DFT results

HSE06@PBE predicts that the (11-20) surface of RbLiO (P63/mmc) (5.1 Å film) has a calculated bandgap of 2.55 eV.

r2SCAN+D3(BJ) gives a sheet of TiSnSSe3 (Pm) (1 layer) a calculated bandgap of 0.00 eV.

PBE0@PBE gives YOH (P4/nmm, #129) a calculated bandgap of 3.92 eV. In experiments on YOH (fcc), the optical gap is 3.6 eV (film, direct allowed transitions, approximate value).

HSE06@PBE predicts that a (001)-oriented orthorhombic CsAgCl2 surface (5.8 Å film) has a calculated bandgap of 4.35 eV. Experiment gives CsAgCl2 (Cmcm) an optical gap of 4.38 eV (powder, indirect, microcrystals grown with NaCl additive (Na/Ag = 0.5), Tauc plot).

HSE gives GeBi2Te4 (R3m, #160) (remark: doubtful: the step to a band edge, which was taken from another method's bands, may not hold here) a calculated bandgap of 0.44 eV. In experiments on GeBi2Te4 (R-3m), the band gap is 0.2 eV (0 K).

HSE06@PBE gives a (11-20)-oriented Li4NCl surface (R-3m, #166) (5.4 Å film) a calculated bandgap of 2.31 eV.

GLLB-SC predicts that a (110)-oriented ZrSnS4 surface (Imma, #74) (7.7 Å film) has a calculated bandgap of 2.02 eV.

HSE03 predicts that a (10-10)-oriented wurtzite aluminum arsenide surface (P63mc, #186) (3.5 Å film) has a calculated bandgap of 3.00 eV. Measurements on bulk AlAs (phase not stated) find a band gap of 2.2 eV (at 0 or 4 K).

GGA-PBE predicts that TiGeSi (P21/c, #14) has a calculated bandgap of 0.00 eV.

PBE+D3(BJ) predicts that Sn4SeS7 (P3m1) has a calculated bandgap of 1.09 eV.

r²SCAN gives Nb3CN2 (Amm2, #38) a calculated bandgap of 0.00 eV.

HSE03 predicts that ZrSiTe (P4/nmm) has a calculated bandgap of 0.00 eV.